First-principles data

[the study of a defect in DD-RSH-CAM (with r2SCAN's lattice and size correction)] CaPbMg₁₄Te₁₆ (P4̄m2), Hᵢ: E_f(H_i⁺) at the VBM (DD-RSH-CAM, relative to H₂ gas) = 1.15 eV
[r2SCAN] LaCeN3 (Cmcm), (100) surface: work function = 1.97 eV
[r2SCAN+rVV10] La₅SiTe₄ (I4/m): volumetric mass density = 6.17 g/cc, energy relative to competing phases = 9 meV/atom, E_coh per atom = 5.29 eV/atom, electronic density of states at the Fermi level N(E_F) = 0.54 per eV per atom
[DD-r2SCANH with spin-orbit coupling] K₃SnPo₃ (P2₁/c): bandgap difference (lowest direct − fundamental, DD-r2SCANH) = 0.05 eV
[r2SCAN] Ni₃CuZn₄ (Pmm2): modulus of rigidity = 46 GPa, tensile modulus = 126 GPa
[r2SCAN] Ba₅SrO₆ (C2/m): bulk modulus = 78 GPa
[r2SCAN] La₃RhC₄(100) (C2/m): work function = 2.48 eV
[r2SCAN with independent particles and G0W0's gap, at 193 nm] ScAlO3 perovskite (Pnma), gap: G0W0, wavelength: 193, thickness: 500: refractive index at 193 nm (for photon energies below the direct gap) = 2.16, birefringence at 193 nm (if below the direct band gap) = 0.080
[r2SCAN0] takedaite (Ca₃(BO₃)₂): ΔH_f = -3.18 eV/atom [observed: formation enthalpy -3429.1 kJ/mol (298 K)]
[r2SCAN] Nb3Al2C2 (P-6m2): bulk modulus = 166 GPa
[r2SCAN+rVV10] Ca₄P₂I (R3̄m): weighted surface energy of the Wulff shape = 0.52 J m⁻², elongation ratio of the Wulff shape = 1, formation energy of a 5 nm nanoparticle = -1.218 eV/atom
[r2SCAN+rVV10] CdIn3As3Te (R3m): net magnetic moment μ = 0.00 μB per atom
[r2SCANh] NaMo₂O₅ (C2/m): net magnetic moment μ = 0.00 μB per atom
[r2SCAN+rVV10] PbIF(001) (P4/nmm): specific surface energy = 0.13 J m⁻²
[r2SCAN] CeMgV₂O₈(112) (C2/m) (remark: perhaps lowered by a distortion): specific surface energy = 0.53 J m⁻²
[r2SCAN+rVV10] CsScTeSe (P21/m): volumetric mass density = 4.97 g/cc, energy relative to competing phases = 10 meV/atom, E_coh per atom = 4.20 eV/atom
[r2SCAN+rVV10] CaBe₂Sb₂ (P3̄m1): net magnetic moment μ = 0.00 μB per atom
[r2SCAN+rVV10] Cs2HgSnSe4 (P-1): volumetric mass density = 5.17 g/cc, E_coh per atom = 2.95 eV/atom
[the study of adsorption in HSE06+D4 (starting from r2SCAN's structures)] Ti₂InN(101̄0) (P6₃/mmc): chlorine adsorption energy E_ads at the HSE06-D4 level = -2.07 eV
[r2SCAN] BeGeSi29N40 (P1): volume per atom = 10.3 Å³ per atom
[r2SCAN+rVV10] InBrCl2 (P42/mnm): net magnetic moment μ = 0.00 μB per atom
[r2SCAN] MgZn2O3 (Cmc21), (100) surface (remark: on (100), next to O and Zn): r2SCAN H₂(g) dissociative chemisorption barrier = 0.23 eV, energy barrier for H₂ dissociation from the molecularly adsorbed state (r²SCAN) = 0.36 eV, DFT-r2SCAN transition-state energy for bond cleavage in H₂ = 0.23 eV, dissociative chemisorption energy of H₂ with fragments on neighbouring sites at the r²SCAN level = -0.31 eV
[r2SCAN] Lu₁₅CuTi₁₆O₅₆ (C2/m): volume per atom = 11.4 Å³ per atom
[r2SCAN] IrSiSe (P2₁/c): volumetric mass density = 9.55 g/cc, energy relative to competing phases = -32 meV/atom, E_coh per atom = 5.41 eV/atom